First-principles data

crystal & space group & functional & result \\
\hline
Cd2HgZnTe4 & Amm2 & TASK & hole mass (harmonic mean over directions) 0.227 m_e \\
Hg₆Te₇Zn & R3m, #160 & HISS & computed smallest direct gap 0.444 eV; hole mass (harmonic mean over directions) 0.085 m_e \\
AlCaGa₂Mg & I4̄m2, #119 & MACE-MPA-0 (machine-learned potential) & bulk modulus 49 GPa \\
Fe₃GaN & Pm3̄m, #221 & PET-OMAD-S (machine-learned potential) & volume 10 Å³/atom \\